First-principles data

Calculations on trigonal Co6PdNi(11-20) surface [P3m1, no. 156] (6.3 Å thin film) with hybrid DFT (HSE06) (remark: doubtful: it includes the strain energy of another functional's geometry) yield an E_surf of 1.42 J/m2. With PET-OMat-S (machine-learned potential), we obtain for tetragonal ordered In0.2Ga0.8P(1 0 0) surface [I-4m2, no. 119] (3.9 Å thin film) an E_surf of 0.55 J/m2. Calculations on rhombohedral YHfP2(11-20) surface [R-3m, no. 166] (7.6 Å thin film) with HISS+SOC (remark: doubtful: it includes the strain energy of another functional's geometry) yield an E_surf of 1.67 J/m2. Calculations on orthorhombic KP(1 0 0) surface [P2_12_12_1, no. 19] (15.0 Å thin film) with PBEsol+D3(BJ) (remark: doubtful: it includes the strain energy of another functional's geometry) yield an E_surf of 0.67 J/m2. With DFT (PBEsol), we obtain for orthorhombic BaAgSi(1 0 0) surface [Immm, no. 71] (6.7 Å thin film) an E_surf of 0.81 J/m2. With hybrid DFT (HSE06), we obtain for rhombohedral V2S3(11-20) surface [R-3c, no. 167] (8.4 Å thin film) (remark: doubtful: it includes the strain energy of another functional's geometry) an E_surf of -0.76 J/m2. With hybrid DFT (HSE06), we obtain for monoclinic AlNbO4(1 1 0) surface [C2/m, no. 12] (3.6 Å thin film) an E_surf of 0.77 J/m2. Calculations on B19 MoRh(1 0 0) surface (6.6 Å thin film) with DFT (r2SCAN) yield an E_surf of 2.62 J/m2. Calculations on tetragonal HfZrAg(1 1 0) surface [I4mm, no. 107] (11.3 Å thin film) with rev-vdW-DF2 (remark: doubtful: it includes the strain energy of another functional's geometry) yield an E_surf of 2.02 J/m2. Calculations on rhombohedral IrRhNi2Al4(11-20) surface [R-3m, no. 166] (4.2 Å thin film) with MACE-MPA-0 (machine-learned potential) yield an E_surf of 1.65 J/m2. Calculations on the (11-20) surface of YMn2Si [R3m] (9.6 Å film) with MACE-MPA-0 (machine-learned potential) yield an E_surf of 1.70 J/m2. Calculations on hexagonal Mg3Y3AgZn2(10-10) surface [P-62m, no. 189] (12.9 Å thin film) with DFT (r2SCAN) yield an E_surf of 1.32 J/m2. Calculations on the (11-20) surface of FeCo5Pd2 [P3m1] (6.4 Å film) with MACE-MPA-0 (machine-learned potential) yield an E_surf of 1.97 J/m2. With DFT (PBEsol), we obtain for tetragonal MnFeAl(1 1 0) surface [I4mm, no. 107] (9.4 Å thin film) (remark: doubtful) an E_surf of 2.61 J/m2. Calculations on the (010) surface of Cs2BeO2 [C2/m] (11.7 Å film) with LAK (remark: doubtful: it includes the strain energy of another functional's geometry) yield an E_surf of 0.23 J/m2. With PET-MAD-S 1.6 (machine-learned potential), we obtain for tetragonal BaIn2Te4(1 0 0) surface [I422, no. 97] (12.7 Å thin film) an E_surf of 0.20 J/m2. With HSE03, we obtain for the (110) surface of Cs2GeBr6 [Fm-3m] (3.8 Å film) (remark: doubtful: it includes the strain energy of another functional's geometry) an E_surf of 0.10 J/m2. With MACE-MPA-0+D3(BJ) (machine-learned potential), we obtain for the (100) surface of In2PAs [Pmn21] (8.5 Å film) an E_surf of 0.69 J/m2. Calculations on orthorhombic MnTiO3(0 0 1) surface [Pnma, no. 62] (10.2 Å thin film) with SOGGA (remark: not the ground state; doubtful: it includes the strain energy of another functional's geometry) yield an E_surf of 1.08 J/m2. With hybrid DFT (HSE06), we obtain for monoclinic Ru2Co3Ni2(0 1 0) surface [Cm, no. 8] (5.3 Å thin film) (remark: doubtful: it includes the strain energy of another functional's geometry) an E_surf of 1.93 J/m2. Calculations on tetragonal TaCo4Al3(1 0 0) surface [I4/mmm, no. 139] (10.2 Å thin film) with PET-OMat-S (machine-learned potential) yield an E_surf of 1.95 J/m2. With DFT (r2SCAN), we obtain for monoclinic NaAuSe2(0 1 0) surface [P2_1/c, no. 14] (12.5 Å thin film) an E_surf of 0.74 J/m2. Calculations on the (100) surface of BeCN2 [I-4m2] (11.8 Å film) with PET-MAD-S 1.6 (machine-learned potential) yield an E_surf of 0.37 J/m2. Calculations on monoclinic ordered AgTe0.5S1.5(0 1 0) surface [Cc, no. 9] (5.7 Å thin film) with r²SCAN+D3(BJ)-ATM+SOC (remark: doubtful: it includes the strain energy of another functional's geometry) yield an E_surf of 0.35 J/m2. With DFT (PBEsol), we obtain for the (11-20) surface of GaAlNP [P3m1] (5.2 Å film) an E_surf of 0.73 J/m2. Calculations on the (100) surface of In6P5As [C2] (18.8 Å film) with DFT-LDA (remark: doubtful: it includes the strain energy of another functional's geometry) yield an E_surf of 0.77 J/m2. With rMS-RPBEl, we obtain for the (001) surface of Ca2GeS4 [Fddd] (11.3 Å film) (remark: doubtful: it includes the strain energy of another functional's geometry) an E_surf of 0.28 J/m2. With DFT-LDA, we obtain for orthorhombic TiCoAs(0 1 0) surface [Pnma, no. 62] (7.3 Å thin film) (remark: doubtful: it includes the strain energy of another functional's geometry) an E_surf of 2.56 J/m2. With r²SCAN+SOC, we obtain for tetragonal Ba2Ca2SbBiS(1 0 0) surface [I4mm, no. 107] (7.8 Å thin film) an E_surf of 0.70 J/m2. With DFT (r2SCAN), we obtain for orthorhombic BaAg2GeS4(1 0 0) surface [I222, no. 23] (10.0 Å thin film) (remark: doubtful: a label or description may not fit the structure that was computed) an E_surf of 0.39 J/m2. Calculations on the (10-10) surface of MgY2Rh3 [P-3m1] (12.1 Å film) with PET-OMat-S (machine-learned potential) yield an E_surf of 1.39 J/m2. Calculations on orthorhombic Sc2S2Te(0 1 0) surface [Immm, no. 71] (5.1 Å thin film) with DFT (PBEsol) yield an E_surf of 0.38 J/m2.